LiCa3RuO6 (space group R-3c, rhombohedral) by DFT (r2SCAN) → calculated E_gap 1.6 eV
CaV2O6 (space group Pbcn, orthorhombic) by r2SCAN+rVV10 → calculated E_gap 2.7 eV
AgCuAl2Se4 (space group I-42m, tetragonal) by hybrid DFT (HSE06) → calculated E_gap 1.8 eV
CoGa2TiO6 (space group C2/c, monoclinic) by r2SCAN+U → calculated E_gap 2.4 eV
NaMg2Cr2F14 (space group C2/m) by r2SCAN+U → calculated E_gap 0.0 eV
Mg2RhH5 (space group P4/nmm, tetragonal) by hybrid DFT (HSE06) → calculated E_gap 1.3 eV
NbO(AsO4) (space group P4/n, tetragonal) by hybrid DFT (HSE06) → calculated E_gap 5.2 eV
CuIrO4 (space group Cmmm) by DFT (r2SCAN) → calculated E_gap 0.0 eV